* BiInNi2Zr2 (I-42d), absolute temperature 300 K: r²SCAN phonon thermal conductivity 9.9 W m⁻¹ K⁻¹, κL (isotopically pure) 10 W m⁻¹ K⁻¹, lattice contribution to the thermal conductivity with 100 nm grains 5.8 W m⁻¹ K⁻¹, lattice thermal diffusivity αL 4.9 mm²/s, heat capacity at constant volume (Cv) 2.00 MJ/(m³ K), heat-capacity-weighted mean anharmonic linewidth relative to frequency (%) 0.61
* Mg8LaCa3 (R3m): r²SCAN maximum phonon energy 36 meV
* HgAg2SiSe2S2 (Fmm2): r2SCAN with spin–orbit coupling (remark: The undoped crystal's own electrons and holes change the coefficient by 10 μV/K or more up to 10¹⁸ per cm³ at 600 K and up to 10¹⁹ at 900 K, and the second set's often at heavier doping and lower temperature too. Those values, of which some even have their sign reversed, hang on the gap, and on giving electrons and holes the same relaxation time. r2SCAN usually makes a gap too narrow. HSE06 gives these bands a gap of 1.08 eV) undoped electrical conductivity over relaxation time along the a axis at room temperature 0.00031 ×10¹⁸ per Ω m s, undoped electrical conductivity over relaxation time along the a axis at 600 K 0.065 ×10¹⁸ per Ω m s, undoped electrical conductivity over relaxation time along the a axis at 900 K 0.48 ×10¹⁸ per Ω m s, σbb/τ at zero doping and T = 300 K 0.00037 ×10¹⁸ per Ω m s, σbb/τ at zero doping and T = 600 K 0.080 ×10¹⁸ per Ω m s, σbb/τ at zero doping and T = 900 K 0.60 ×10¹⁸ per Ω m s
* Mo2CaO4 (Fd-3m): PBEsol+U static relative permittivity 9.4
* AuAg2PS4 (Fmm2), p-type transport: r2SCAN with spin–orbit coupling absolute Seebeck coefficient S(T = 300 K) at doping level N = 1e+18 cm⁻³ 521 μV/K, absolute Seebeck coefficient S(T = 300 K) at doping level N = 1e+19 cm⁻³ 325 μV/K, absolute Seebeck coefficient S(T = 300 K) at doping level N = 1e+20 cm⁻³ 150 μV/K, absolute Seebeck coefficient S(T = 300 K) at doping level N = 1e+21 cm⁻³ 77 μV/K
* SnS (P-1), absolute temperature 300 K: r2SCAN+rVV10 third-order anharmonic force in classically sampled thermal configurations as a percent of the harmonic force 24, Γ_4ph as a percentage of Γ_total for heat-carrying phonons 12, off-diagonal contribution to lattice thermal conductivity in percent 14
* TiMgF6 (R-3), p-type transport: HSE06 with spin–orbit coupling (remark: The holes are so heavy that they may hop rather than move in bands, which the calculation assumes) absolute Seebeck coefficient S(T = 300 K) at doping level N = 1e+18 cm⁻³ 840 μV/K, absolute Seebeck coefficient S(T = 300 K) at doping level N = 1e+19 cm⁻³ 642 μV/K, absolute Seebeck coefficient S(T = 300 K) at doping level N = 1e+20 cm⁻³ 444 μV/K, absolute Seebeck coefficient S(T = 300 K) at doping level N = 1e+21 cm⁻³ 251 μV/K
* TbWB4 (Pbam), at 600 K: r²SCAN median phonon mean free path for heat conduction 86 nm, median vg of heat-carrying phonons 3.9 km s⁻¹, κ-weighted median phonon relaxation time 22 ps